First-principles data

I4NaO12Y (space group Cc); hybrid DFT (HSE06); computed band gap 4.61 eV